compound	symmetry	theory	result
MgSnS$_{2}$	I4$_{1}$/amd	r2SCAN+rVV10	lowest optical phonon frequency 44 cm⁻¹; maximum zone-center phonon frequency with LO-TO splitting 378 cm⁻¹
wurtzite zinc telluride	P6$_{3}$mc	r2SCAN+rVV10 with independent particles and r2SCAN+rVV10's gap, where absorption reaches 1 per μm	absorption onset (α = 1 μm⁻¹) 1.98 eV